First-principles data

In4Al2B2SbAs7 (Cm)
functional: r²SCAN
density: 5.158 g/cm³
mean distance to the nearest neighbour: 2.344 Å
lattice constant a: 14.19 Å
lattice constant b: 8.052 Å
lattice constant c: 8.077 Å
β of the conventional cell: 124.5 °

Sc4Hf4Bi3As (I4mm, #107)
functional: r²SCAN
density: 9.602 g/cm³
mean distance to the nearest neighbour: 2.931 Å
lattice constant a: 5.948 Å
lattice constant c: 15.60 Å
mean distance from Bi to its 9 nearest neighbours: 3.041 Å
mean distance from As to its 9 nearest neighbours: 2.949 Å

Ti6TlSnC2 (Fm-3m, #225)
functional: r²SCAN
density: 6.941 g/cm³
mean distance to the nearest neighbour: 2.292 Å
lattice constant a: 8.467 Å
mean distance from Sn to its 12 nearest neighbours: 2.993 Å
mean distance from Tl to its 12 nearest neighbours: 2.993 Å

Cd4Hg4Se2TeS5 (Cm, #8)
functional: r²SCAN
density: 6.349 g/cm³
mean distance to the nearest neighbour: 2.592 Å
lattice constant a: 28.93 Å
lattice constant b: 4.289 Å
lattice constant c: 7.400 Å
β of the conventional cell: 104.8 °

Lu3Sc3Ru4Al2 (I4/mmm, #139)
functional: r²SCAN
density: 8.377 g/cm³
mean distance to the nearest neighbour: 2.829 Å
lattice constant a: 4.707 Å
lattice constant c: 20.01 Å
mean distance from Sc to its 13 nearest neighbours: 3.038 Å
mean distance from Lu to its 13 nearest neighbours: 3.037 Å

Cs2InCrI3Cl3 (Fmm2, #42)
functional: HSE
density: 4.003 g/cm³
mean distance to the nearest neighbour: 2.872 Å
lattice constant a: 10.86 Å
lattice constant b: 12.12 Å
lattice constant c: 11.60 Å
mean distance from Cl to its nearest neighbour: 2.353 Å

Rb2Cu2Mn2Te3S (C2, #5)
functional: HSE
remark: not the ground state
density: 4.817 g/cm³
mean distance to the nearest neighbour: 2.785 Å
lattice constant a: 6.112 Å
lattice constant b: 15.15 Å
lattice constant c: 6.125 Å
β of the conventional cell: 90.20 °

Na4BrCl3 (Pm-3m, #221)
functional: GGA-PBEsol
density: 2.493 g/cm³
mean distance to the nearest neighbour: 2.851 Å
lattice constant a: 5.701 Å
mean distance from Cl to its 6 nearest neighbours: 2.851 Å
mean distance from Br to its 6 nearest neighbours: 2.851 Å

Hf3Ag2 (I4/mmm, #139)
functional: r²SCAN
density: 12.53 g/cm³
mean distance to the nearest neighbour: 2.913 Å
mean distance from Hf to its 8 nearest neighbours: 3.022 Å

Fe2Co7Si3 (Immm, #71)
functional: GGA-PBEsol
density: 7.949 g/cm³
mean distance to the nearest neighbour: 2.381 Å
lattice constant a: 3.882 Å
lattice constant b: 5.614 Å
lattice constant c: 11.66 Å
mean distance from Fe to its 8 nearest neighbours: 2.387 Å

GdNi2Al5 (C2/m)
functional: GGA-PBEsol
density: 5.274 g/cm³
mean distance to the nearest neighbour: 2.433 Å
mean distance from Gd to its 20 nearest neighbours: 3.371 Å

BaLu2NiO5 (Immm)
functional: HSE
density: 8.706 g/cm³
mean distance to the nearest neighbour: 2.188 Å
lattice constant a: 3.741 Å
lattice constant b: 5.690 Å
lattice constant c: 11.22 Å
mean distance from Lu to its 7 nearest neighbours: 2.321 Å